formula & case & method & remark & segregation energy of Ge from the film's middle, negative if favorable [eV per Ge] \\
\hline
a free-standing (111) film of 6 cation layers cut from monoclinic (P21/c) ZrO2 & bare, doped with 1 Ge for Zr per 49 Å² cell, dopants in the outermost cation layer & r2SCAN on r2SCAN+rVV10 geometries & the same calculation in r2SCAN+rVV10 missed its lab check; includes a lasting rearrangement of the host & -0.747 \\